Sc5GeS4, (110) film, about 12 Å thick ({210} on the underlying cubic axes), with Lu for the outermost Sc by mBEEF -> density of states within about 0.2 eV of the Fermi level 0.461 states/eV per atom